Calculated properties

monoclinic tetrabromogermane (space group C2/c) by r²SCAN+D3(BJ) (remark: doubtful) => hole effective mass mh* harmonically averaged over directions 3.665 m0
hexagonal CsSrCO3F (space group P-6m2), -1% biaxial strain in the (11-20) plane by GGA-PBEsol (remark: doubtful) => hole effective mass mh* harmonically averaged over directions 2.005 m0